First-principles data

WZnAl2 (space group Pmm2, #25) was studied in vdW-DF-cx, where its density of states within about 0.2 eV of the Fermi level equals 0.427 states/eV per atom, its mean Fermi velocity equals 4.651 10⁵ m/s and its energy relative to the I4/mmm structure equals 100.3 meV/atom.
Hf2WV2Se10 (space group P-3m1, #164) was studied in rVV10, where its net magnetic moment equals 0.14 μB/atom.
C4H24Cl2N8NiO8Se4 (space group P-1, #2) was studied in rVV10 (remark: without LO-TO splitting), where its highest zone-center phonon frequency equals 3328 cm-1.
Co2AgS4 (space group Fd-3m) was studied in SevenNet-0 (machine-learned potential), where its longitudinal speed of sound in a polycrystal equals 5.045 km/s, its transverse speed of sound in a polycrystal equals 2.149 km/s and its elastic Debye temperature equals 282.8 K.
AuZn2Sn (space group P4/mmm, #123) was studied in DFT-PBEsol (remark: without LO-TO splitting), where its highest zone-center phonon frequency equals 136 cm-1.
Within DFT-HSE06, BeCu2GeO4 (space group I-4, #82) (remark: doubtful) is found to have a theoretical band gap of 1.44 eV.
SrCaSnPbTe4 (space group P2/m, #10) (+3% uniaxial strain along [010]) was studied in DFT-HSE06, where its longest distance from Pb to its first shell of neighbours equals 3.309 Å and its mean transverse strain equals -0.866 %.
ordered Hf0.5Ti0.5Fe2 (space group P-3m1, #164) was studied in MACE-MPA-0 (machine-learned potential), where its formation energy equals -0.30 eV/atom.
Within DFT (LDA), NbNi (space group P4/mmm, #123) is found to have a reflectance at 589 nm of 60.87 %, a refractive index at 589 nm of 2.444, an extinction coefficient at 589 nm of 3.623, a refractive index at 193 nm of 0.879, an extinction coefficient at 193 nm of 2.621 and a lowest optical phonon at the zone centre (negative if imaginary) of 195.8 cm⁻¹.
Within DFT-PBEsol, Ta4MoRuC2N4 (space group Cm) (+1% biaxial strain in the (001) plane) is found to have a volume of 11.4 Å³/atom.
Within DFT-HSE06, FeMn3Ni3 (space group P1) (on the lattice of FeMn3Pd3) is found to have a net magnetic moment of 0.24 μB/atom.
Co3AlNi4 (space group P2/m, #10) was studied in PET-OMat-S (machine-learned potential), where its volume equals 11.1 Å³/atom.
Within r²SCANh, Mg4ZnSeTe4 (space group I-4m2, #119) is found to have a theoretical band gap of 2.95 eV.
Within SG4, Sc4TiNi5 (space group P4/mmm, #123) is found to have a volume of 14.9 Å³/atom.
Within MS1, In3Ga2P5 (space group P4/mmm) is found to have a formation energy of 0.18 eV/atom.
Within DFT-PBEsol, RbAlS2 (space group Ama2, #40) is found to have an extinction coefficient at 193 nm of 1.411.
C10H10Cl4N2Pt (space group C2/m) was studied in HSE06+D3(BJ), where its theoretical band gap equals 1.99 eV.
NbCu2 (space group Immm) was studied in RPA@r²SCAN (remark: doubtful: it includes the strain energy of another functional's geometry), where its formation energy equals 0.13 eV/atom.
Within PET-MAD-S 1.6 (machine-learned potential), WCu6Al5 (space group Cmmm) is found to have a lowest optical phonon at the zone centre (negative if imaginary) of 64.23 cm⁻¹.
Co2Cu2Ni (space group P-1, #2) (P-1 order with 50% unlike pairs) was studied in DFT-r2SCAN, where its volume equals 11.1 Å³/atom.
ZnAl2O4 spinel (+1.5% shear strain between [001] and [110]) was studied in rigid-ion Morse (force field), where its energy relative to the unstrained cell equals 0.840 meV/atom and its shear stress equals 1.919 GPa.
Within DFT-HSE06, HfNiSi2 (space group Pmn2_1, #31) is found to have a density of states within about 0.2 eV of the Fermi level of 0.205 states/eV per atom.
Within DFT (LDA), MgHCl (space group P6_3/mmc, #194) (+0.75% biaxial strain in the (11-20) plane) is found to have a hole mass (harmonic mean over directions) of 0.738 m_e.
Within DFT-PBEsol, PbHgZnSe3 (space group P3m1, #156) is found to have a formation energy of -0.32 eV/atom.
Within DFT-r2SCAN, TiAlO3 (space group Pnma) (+3% uniaxial strain along [010], other dimensions held) is found to have a density of states within about 0.4 eV of the Fermi level of 0.253 states/eV per atom, a spin polarisation near the Fermi level of 99.92 %, a largest spin moment on one atom of 0.927 μB, an energy relative to the unstrained cell of 6.733 meV/atom and a uniaxial stress, positive in tension of 7.941 GPa.
C2H4P4 (space group Cc, #9) (at 3 GPa) was studied in rVV10, where its volume equals 13.5 Å³/atom.
Within MACE-MPA-0 (machine-learned potential), Sc5RhPd4 (space group P4/mmm, #123) is found to have a shear modulus (Hill average) of 36.40 GPa, a Young's modulus (Hill average) of 97.99 GPa, an elastic constant C11 of 146.5 GPa, an elastic constant C12 of 84.95 GPa, an elastic constant C13 of 88.13 GPa and an elastic constant C33 of 140.2 GPa.
Y3Au2Ag3 (space group P-62m, #189) was studied in SevenNet-l3i5 (machine-learned potential), where its formation energy equals -0.57 eV/atom.
Within DFT-HSE06, IrCo5Ni (space group Cmmm, #65) is found to have a net magnetic moment of 1.62 μB/atom.
Within DFT-r2SCAN, MnPd5Ni6 (space group Pmm2, #25) is found to have a net magnetic moment of 0.83 μB/atom.
Within SevenNet-l3i5 (machine-learned potential), Nb6NiCu (space group Pm-3, #200) is found to have a lowest optical phonon at the zone centre (negative if imaginary) of 94.80 cm⁻¹.
Within DFT-r2SCAN, Mg3V2O8 (space group Cmce, #64) is found to have a volume of 11.0 Å³/atom.